Simulation summary

| Compound | System | Functional | Remark | Mixing energy relative to isostructural GaSe and GaS sheets [meV atom⁻¹] |
|---|---|---|---|---|
| Ga6SeS5 | atomically thin sheet | PBE | - | 2.182 |
| ordered GaSe0.25S0.75 | atomically thin sheet | PBE+D4 | doubtful: it includes the strain energy of another functional's geometry | 4.734 |